* anatase-phase TiO$_{2}$ in which 1 Mg and 2 Sb replace Ti atoms in a cell of 8 formula units, minimum-energy configuration among those examined, no residual stress, sp. gr. P2, anatase parent-cell axes (a ≤ b), monodomain at constant strain and 0 K: DFT (LDA) (remark: the same calculation in r2SCAN+rVV10 missed its lab check) orientationally averaged static dielectric constant 23.5, ε$_{s}$ along a 27.1, b-axis static dielectric constant 27.1, static dielectric tensor component ε$_{cc}$ 16.3